Calculated properties

crystal	case	theory	remark	vacuum level offset ΔE_vac (positive polar face minus negative polar face) [eV]
unsupported 8-cation-layer (011) slab cleaved from ferroelectric o-ZrO2 (Pca21)	c as the polar axis, biaxial strain of +1.5%, OH⁻/H⁺ adsorbed on the positive/negative polar surfaces, 1 each per 39 Å²	PBEsol on r2SCAN+rVV10 geometries	not checked against measurements; sensitive to the arrangement of H	1.23
unsupported 8-cation-layer (101) slab cleaved from ferroelectric o-HfO2 (Pca21)	c as the polar axis, biaxial strain of +1.5%, OH⁻/H⁺ adsorbed on the positive/negative polar surfaces, 1 each per 37 Å²	PBEsol on r2SCAN+rVV10 geometries	not checked against measurements; sensitive to the arrangement of H	1.45